r2SCAN predicts that a Ga atom (neighbours O at 1.83, 1.84, 1.92 and 1.96 Å; nearest metal Zn at 3.12 Å; 1.78 Å from the defect) at an O vacancy (charge +2; the missing O was bonded to 2 Ga and 1 Zn; nearest metals Ga at 1.8 Å, Ga at 2.0 Å, Zn at 2.3 Å, Zn at 3.0 Å and Zn at 3.7 Å) in InGaZnO<sub>4</sub> (amorphous, low density, 5.24 g/cm³) (remark: not checked against measurements; a learned potential made the glass; includes a lasting rearrangement of the glass; without the cell's charged background, about 0.2 eV higher per unit of positive charge; with the core hole its sign may differ) has an initial-state Ga 1s binding-energy shift (relative to its element's mean in the defect-free film) of 0.41 eV and an initial-state Ga 1s binding-energy shift (relative to the same atom without the defect) of 0.39 eV.
r²SCAN ΔSCF on r²SCAN+rVV10 geometries predicts that an N atom (in a molecule with no bond to the surface; bonded to 2 C and Hf; accepting an H bond from O; one of 4 alike) of intact adsorbed Hf(NEt2)4 on α-cristobalite SiO2(101) with 4.9 single silanols per nm² (coverage 0.61 per nm²) (remark: not checked against measurements; at best metastable, as a reacted form is lower) has a core-level N 1s binding-energy shift (relative to N bonded to 2 C and Hf in gaseous Hf(NEt2)4) of 0.32 eV, an initial-state part of the N 1s shift (relative to N bonded to 2 C and Hf in gaseous Hf(NEt2)4) of 0.92 eV and a final-state (screening) part of the N 1s shift (relative to N bonded to 2 C and Hf in gaseous Hf(NEt2)4) of -0.60 eV.
HSE06 on r²SCAN+rVV10 geometries gives wurtzite Ga<sub>0.75</sub>Sc<sub>0.25</sub>N with 16.7% B on the cation sublattice (zero stress, single Ga<sub>28</sub>Sc<sub>12</sub>B<sub>8</sub>N<sub>48</sub> SQS, homogeneous polarization switching via the nonpolar h-BN-like phase) (remark: not checked against measurements) a switching barrier of 236.2 meV per formula unit.
transition-state theory on RPBE//r²SCAN+rVV10 predicts that the reaction H* + H* → H2(g) (recombinative desorption) at the two atoms of one dimer (Ga-H and As-H) on otherwise clean GaAs(001)-c(4×4)α (middle dimer of the dimer group, 1.28 nm² slab cell) (remark: r2SCAN+rVV10 missed its lab check on barriers; the surface rearranged as it relaxed) has a log10 of the rate constant of crossing the barrier in s⁻¹ (400 °C) of 4.6, a log10 of the rate constant of crossing the barrier in s⁻¹ (550 °C) of 6.2 and a log10 of the rate constant of crossing the barrier in s⁻¹ (700 °C) of 7.2.
LAK on r²SCAN geometries predicts that an O atom (bonded to 2 Ga and 1 Zn; to 2 Ga and 2 Zn without the defect; 2.82 Å from the defect) at an O vacancy (charge 0; the missing O was bonded to 1 Ga and 3 Zn; nearest metals Zn at 1.5 Å, Ga at 1.7 Å, Zn at 1.8 Å, Zn at 2.5 Å and Ga at 3.3 Å) in amorphous Ga-Zn oxide (Ga:Zn = 1:1) (remark: such values missed their lab check; a learned potential made the glass) has a quadrupole coupling C_Q of ¹⁷O of 3.29 MHz.
CCSD(T)//ωB97X-D3(BJ) predicts that gaseous cyclohexanone has a vertical ionization energy of 9.33 eV and an adiabatic ionization energy of 9.14 eV.
rev-vdW-DF2 gives NH<sub>2</sub>-covered Rh(211) (lateral cell area: 1.07 nm²) (remark: the surface itself rearranges; at best metastable in rev-vdW-DF2) a work function (17.8 per nm²) of 3.57 eV and a mean Bader charge per adsorbate (17.8 per nm²) of -0.30 e.
r²SCAN on r²SCAN+rVV10 geometries gives a Si atom (bonded to 2 F, and to 2 Ir of the surface) of intact adsorbed SiF2 on Ir(111) (clean surface) (adsorbed at an areal density of 0.98/nm²) a Bader charge of Si (ground state) of 2.49 e, a Bader charge of Si (with the core hole, counting its charge) of 1.67 e and an adsorbate's gain of Bader electrons with the core hole (which overstates the charge transfer) of 1.66.
scalar-relativistic LDA gives a free pair of neutral manganese and arsenic atoms (ΔE = E<sub>pair</sub> − ΣE_atom, lowest electronic state identified) (remark: not checked against measurements) an interaction energy (0.6 Å apart) of 724.3 eV, an interaction energy (0.7 Å apart) of 434.6 eV, an interaction energy (0.8 Å apart) of 266.0 eV, an interaction energy (0.9 Å apart) of 162.7 eV, an interaction energy (1 Å apart) of 99.33 eV and an interaction energy (1.1 Å apart) of 60.96 eV.
RPBE + transition-state theory with r²SCAN vibrations gives NbSi2 in P6222 (0.2 at.% excess Si) (remark: the same calculation in r2SCAN missed its lab check on diffusion in compounds; a lower path may exist) a Arrhenius activation energy at 300 °C of the net-transport (not tracer) diffusivity of Nb (in the basal plane) of 4.13 eV, a log10 of the net-transport (not tracer) diffusivity of Nb in cm²/s at 100 °C (in the basal plane) of -59.4, a log10 of the net-transport (not tracer) diffusivity of Nb in cm²/s at 300 °C (in the basal plane) of -39.7 and a log10 of the net-transport (not tracer) diffusivity of Nb in cm²/s at 400 °C (in the basal plane) of -34.3.
r2SCAN predicts that the bcc Mo(110) / 7.2 C atoms per nm² / hcp Ru(0001) junction (lower crystal first, 14:15 ratio of surface cells, max. strain 1.4%, 11° between close-packed directions of adjacent crystals) (remark: an idealized interface; a lower structure may exist) has a net Bader charge per area of the C of -10.9 e/nm².
r2SCAN gives CaZn2Al2 in I4/mmm (remark: not checked against measurements) a product ρλ of resistivity and mean free path (constant mean free path, along a) of 11.4 ×10⁻¹⁶ Ω m², a product ρλ of resistivity and mean free path (constant mean free path, along c) of 12.6 ×10⁻¹⁶ Ω m² and a product ρλ of resistivity and mean free path (constant mean free path, averaged over directions) of 11.8 ×10⁻¹⁶ Ω m².